{"formula": "monoclinic ZrO2", "case": "Ti_Zr–F_i complex, charge -1, atom: F with 3 Zr at 2.22 to 2.34 Å and 6 O at 2.29 to 2.63 Å, part of the defect", "xc": "r2SCAN ΔSCF", "remark": "such values missed their lab check, which had only other elements", "core-level F 1s binding-energy shift (relative to F on O's site at charge +1) [eV]": -1.79, "initial-state part of the F 1s shift (relative to F on O's site at charge +1) [eV]": -1.61, "final-state (screening) part of the F 1s shift (relative to F on O's site at charge +1) [eV]": -0.18}